- orthorhombic trichromium dicarbide (Cr₃C₂) (No. 63), (110)-oriented surface, 10.7 Å slab: PBEsol work function Φ 4.3 eV
- Y8As3Te4Se (R-3m), neutral Y vacancy (next to 3 As and 3 Te), 32-atom cell: r2SCAN+SOC near-Fermi-level density of states (DOS, window half-width ≈ 0.4 eV) 0.334 states/eV per atom
- tetragonal Ti-Ni compound TiNi₈ (No. 139): PBEsol bulk modulus 223 GPa
- WMoS4 (Cmm2), sheet, 4 layers: LDA electron affinity 4.5 eV
- (001) orthorhombic Y-Pt compound Y₃Pt surface (No. 62), 12.9 Å slab: r2SCAN surface energy per unit area 1.2 J m-2
- (100) tetragonal Ta-Nb compound TaNb₈ surface (No. 139), 19.6 Å slab: HSE06 calculated bandgap 0.0 eV
- CrGaSe3 (Cmc21), sheet, 1 layer: rVV10 largest local magnetic moment (spin contribution) 2.931 μB
- half-Heusler RhHfAs, neutral vacant Rh site, pure-element reservoirs, 24-atom supercell: PBEsol formation enthalpy 2.4 eV
- rhombohedral Ti₅C₄O (No. 166), Cl-on-C substitution (site 1 of 2), 1/16 substitution: PBEsol energy of substitution 1.1 eV
- orthorhombic Sc₂AlP₃ (scandium aluminum phosphide) (No. 21): PBEsol atomic volume 24 Å3/atom
- tetragonal Ba₂HfSe₄ (barium hafnium selenide) (No. 139), (100)-oriented surface, 7.7 Å slab: r2SCAN calculated bandgap 1.1 eV
- Ge7Si4C (Cm), neutral Si vacancy (site 3 of 4), 36-atom cell: LDA near-Fermi-level density of states (DOS, window half-width ≈ 0.4 eV) 0.161 states/eV per atom
- (001) monoclinic Rh-Pt compound Rh₂Pt₅ surface (No. 12), 12.2 Å slab: vdW-DF3-opt2 (remark: doubtful: it includes the strain energy of another functional's geometry) surface energy per unit area 2.5 J m-2
- tetragonal SrNiAgGe (strontium nickel silver germanide) (No. 129), (100)-oriented surface, 5.9 Å slab: PBEsol mean NN distance 2.582 angstrom, film thickness t from the outermost nuclear positions 5.406 angstrom, shortest interatomic distance 2.292 angstrom
- (100) tetragonal Ba-Ga compound BaGa surface (No. 139), 11.0 Å slab: PBEsol (remark: doubtful) near-Fermi-level density of states (DOS, window half-width ≈ 0.2 eV) 1.007 states/eV per atom
- monoclinic TeSe₂ (No. 12), two-dimensional crystal, 1L nanosheet: G0W0+BSE lowest direct exciton binding energy 0.617 eV, first bright exciton energy E_X 2.383 eV
- wurtzite-stannite CdCu₂SiS₄, Br-on-S substitution (site 2 of 3), 1/16 substitution: r2SCAN+D3(BJ) net μ_spin per cell 1 μB, largest local magnetic moment (spin contribution) 0.269 μB
- monoclinic Pb₂SrO₂Cl₂ (No. 12), neutral vacant O site, pure-element reservoirs, 28-atom supercell: HSE06 (remark: doubtful: it includes the strain energy of another functional's geometry) formation enthalpy 3.8 eV
- monoclinic Pt₁₆BiSb (platinum bismuth antimonide) (No. 12): AM05 near-Fermi-level density of states (DOS, window half-width ≈ 0.4 eV) 1.006 states/eV per atom
- monoclinic Cd₂HgTe₃ (cadmium mercury telluride) (No. 9), (010)-oriented surface, 20.7 Å slab: Stillinger-Weber (force field) surface energy per unit area 0.5 J m-2
- triclinic Ca-Pd-Pt-In compound Ca₄Pd₃PtIn₂ (No. 1): r2SCAN S-wave velocity of the polycrystalline material 2.052 km/s, Debye temperature from elastic constants 241.1 K
- tetragonal InAu₂Sb (indium gold antimonide) (No. 123), (110)-oriented surface, 8.4 Å slab: MS-B86bl (remark: doubtful) work function Φ 4.2 eV
- tetragonal ruthenium monoboride (RuB) (No. 109): PBEsol atomic volume 10 Å3/atom
- cubic ZnCr₂Te₄ (zinc chromium telluride) (No. 227), neutral vacant Cr site, supercell size: 28 atoms: HSE06 near-Fermi-level density of states (DOS, window half-width ≈ 0.4 eV) 0.234 states/eV per atom, degree of spin polarisation around E_F 39.67 %, net μ_spin per cell 18.36 μB, largest local magnetic moment (spin contribution) 3.418 μB